Calculations on a Zn atom (bonded to 5 O; 3.76 Å from the defect) at an O vacancy holding one H (charge -1; as H on metal; the missing O was bonded to 3 In and 1 Ga; nearest metals Ga at 2.0 Å, In at 2.2 Å, In at 2.3 Å, In at 2.7 Å and In at 3.0 Å) in low-density non-crystalline InGaZnO4 (mass density 5.53 g/cm³) with DFT-r2SCAN (remark: such values missed their lab check; a learned potential made the glass; metals trap two of the electrons, and in HSE06 such forms are almost never as stable as charge +1; the sign means little, as η is near 1) yield a quadrupole coupling C_Q of ⁶⁷Zn of -13.3 MHz and a field-gradient asymmetry η of 0.94.